Al3FeNa4O8 (space group P1, triclinic) by r²SCAN -> density 2.94 g/cm^3, signed distance to the hull of all other phases (positive above) 23 meV atom⁻¹, cohesive energy of the solid 5.19 eV atom⁻¹
CuAsTe (space group Pbcn, orthorhombic) by r²SCAN -> density 5.95 g/cm^3, signed distance to the hull of all other phases (positive above) 6 meV atom⁻¹, cohesive energy of the solid 3.07 eV atom⁻¹, density of states at the Fermi energy 0.12 per eV per atom
Cu2Ga (space group P63/mmc) by r²SCAN -> density 8.67 g/cm^3, cohesive energy of the solid 3.62 eV atom⁻¹, density of states at the Fermi energy 0.179 per eV per atom
ZnTb4Si3 (space group Pmm2, orthorhombic) by r²SCAN -> density 7.26 g/cm^3, signed distance to the hull of all other phases (positive above) 9 meV atom⁻¹, density of states at the Fermi energy 0.48 per eV per atom
Sc7Pt2Te2 (space group Imm2) by r²SCAN+rVV10 -> density 6.52 g/cm^3, signed distance to the hull of all other phases (positive above) 2 meV atom⁻¹, cohesive energy of the solid 5.31 eV atom⁻¹, density of states at the Fermi energy 0.74 per eV per atom
MoMg3N4 (space group Pmn2_1, orthorhombic) by r²SCAN -> density 3.65 g/cm^3, signed distance to the hull of all other phases (positive above) -82 meV atom⁻¹, cohesive energy of the solid 4.74 eV atom⁻¹
CrGeSbO6 (space group P42nm) by r²SCAN+U -> density 6.15 g/cm^3, signed distance to the hull of all other phases (positive above) -1 meV atom⁻¹
La2Mn3IrSi4 (space group P-4m2) by r²SCAN -> density 6.82 g/cm^3, signed distance to the hull of all other phases (positive above) 8 meV atom⁻¹, cohesive energy of the solid 5.09 eV atom⁻¹, density of states at the Fermi energy 0.41 per eV per atom
IrYGe2 (space group Immm, orthorhombic) by r²SCAN -> density 9.34 g/cm^3, signed distance to the hull of all other phases (positive above) -29 meV atom⁻¹, cohesive energy of the solid 5.63 eV atom⁻¹, density of states at the Fermi energy 0.29 per eV per atom
AlBaKH6 (space group Pnma, orthorhombic) by r²SCAN -> density 2.80 g/cm^3, cohesive energy of the solid 2.71 eV atom⁻¹
GaY3O6 (space group Cmc2_1, orthorhombic) by r²SCAN -> density 5.42 g/cm^3, signed distance to the hull of all other phases (positive above) 1 meV atom⁻¹, cohesive energy of the solid 6.67 eV atom⁻¹
Mg3MnTe4 (space group P-4m2) by r²SCAN -> density 3.99 g/cm^3, signed distance to the hull of all other phases (positive above) 3 meV atom⁻¹, cohesive energy of the solid 3.12 eV atom⁻¹
Mn3VP4 (space group Pm, monoclinic) by r²SCAN -> density 5.29 g/cm^3, signed distance to the hull of all other phases (positive above) 10 meV atom⁻¹, cohesive energy of the solid 4.13 eV atom⁻¹, density of states at the Fermi energy 0.42 per eV per atom
AlB2-type magnesium diboride by r²SCAN -> density 2.66 g/cm^3, signed distance to the hull of all other phases (positive above) -29 meV atom⁻¹, cohesive energy of the solid 4.88 eV atom⁻¹, density of states at the Fermi energy 0.22 per eV per atom [lab value: density = 2.57 g/cm³ (hexagonal, 298 K), cohesive energy = 323.3 kcal/mol (derived from formation enthalpy at 298 K)]
Sc7Ge2Te2 (space group Imm2, orthorhombic) by PBEsol -> density 4.99 g/cm^3, signed distance to the hull of all other phases (positive above) 43 meV atom⁻¹, density of states at the Fermi energy 1.02 per eV per atom
GaTi4C2 (space group R-3m, rhombohedral) by r²SCAN -> density 5.03 g/cm^3, signed distance to the hull of all other phases (positive above) 68 meV atom⁻¹, cohesive energy of the solid 6.03 eV atom⁻¹, density of states at the Fermi energy 0.41 per eV per atom
rhombohedral Bi2Te3 (space group R-3m) by r²SCAN+rVV10 -> density 7.56 g/cm^3, signed distance to the hull of all other phases (positive above) -64 meV atom⁻¹, cohesive energy of the solid 2.77 eV atom⁻¹ [lab value: density = 7.73 g/cm³ (tetradymite), cohesive energy = 2.34 eV per atom (heats of formation)]
Rb3Ag3Sb2 (space group R-3m) by r²SCAN+rVV10 -> density 5.21 g/cm^3, signed distance to the hull of all other phases (positive above) -16 meV atom⁻¹, cohesive energy of the solid 2.59 eV atom⁻¹
SnMnF4 (space group Cmc2_1, orthorhombic) by r²SCAN+U -> density 4.47 g/cm^3, signed distance to the hull of all other phases (positive above) 18 meV atom⁻¹
ZnTe (space group F-43m) by r²SCAN -> density 5.61 g/cm^3, signed distance to the hull of all other phases (positive above) -402 meV atom⁻¹, cohesive energy of the solid 2.44 eV atom⁻¹ [lab value: density = 5.51 g/cm³ (cubic, 298 K), cohesive energy = 104.6 kcal/mol (atomization energy per formula unit)]
antifluorite potassium telluride by r²SCAN -> density 2.50 g/cm^3, signed distance to the hull of all other phases (positive above) -179 meV atom⁻¹, cohesive energy of the solid 2.55 eV atom⁻¹ [lab value: density = 2.52 g/cm³ (fluorite, pycnometric), cohesive energy = 2.52 eV per atom (heats of formation)]
RuNiLaSrO6 (space group Pc, monoclinic) by r²SCAN -> density 6.62 g/cm^3, signed distance to the hull of all other phases (positive above) -26 meV atom⁻¹, cohesive energy of the solid 5.69 eV atom⁻¹
RhLaTe (space group F-43m, cubic) by r²SCAN -> density 8.01 g/cm^3, signed distance to the hull of all other phases (positive above) 27 meV atom⁻¹, cohesive energy of the solid 5.15 eV atom⁻¹
magnesium nickel hydride (Mg2NiH4) (space group Imm2, orthorhombic) by r²SCAN -> density 2.85 g/cm^3, signed distance to the hull of all other phases (positive above) 39 meV atom⁻¹, cohesive energy of the solid 2.75 eV atom⁻¹ [lab value: Mg2NiH4 (C2/c): density = 2.72 g/cm³]